glassy Zn30.2Ge8.4In5.8O55.7 | r2SCAN+rVV10 (remark: a learned potential made the glass) | density (d): 5.529 g/cm^3 | Young's modulus: 89.604 GPa | average cation CN: 4.393 | average bond length: 1.975 Å | energy of formation from the elements: -1.637 eV per atom
glassy Sn21.3In13Zn1.8O63.9 | r2SCAN+rVV10 (remark: a learned potential made the glass) | density (d): 6.635 g/cm^3 | Young's modulus: 114.879 GPa | average cation CN: 5.745 | average bond length: 2.097 Å | energy of formation from the elements: -1.757 eV per atom